4H-silicon carbide, interstitial aluminum, lowest-energy structure on the migration pathway by HSE06 (remark: not checked against measurements) => Ω_rel for q = +3 with EF at the valence-band maximum 11.0 Å^3, Ω_rel for q = +3 with EF at the conduction-band minimum 12.1 Å^3
wurtzite GaN in P63mc, interstitial Cr, in the lowest form on its migration path by r²SCAN (remark: not checked against measurements) => Ω_rel for q = +3 with EF at the valence-band maximum 12.9 Å^3, Ω_rel for q = +3 with EF at the conduction-band minimum 30.0 Å^3
Al2Ti intermetallic in Cmmm, antisite titanium on the aluminum sublattice, Wyckoff multiplicity 2, site symmetry mmm, lowest such form found, a < b by r²SCAN => ΔV_rel, 96-site supercell 3.6 Å^3, Bader charge of the Ti antisite atom 0.77 e, magnetic moment of the antisite Ti atom 0.88 Bohr magnetons
c-boron nitride, pair made of interstitial hydrogen and interstitial hydrogen, charge-state-specific ground-state geometry by DD-r2SCAN (remark: not checked against measurements) => relaxation volume in charge state 0 7.4 Å^3, slope of the defect formation energy versus biaxial strain in the (001) plane (tensile positive) for charge state 0 -300 meV/%, lowest slope of formation energy vs. tensile strain among defect orientations, uniaxial stress along [110], charge 0 -213 meV/%, dE_f/dε for uniaxial stress ∥ [110] (ε > 0 in tension, q = 0, max. over orientations) -89 meV/%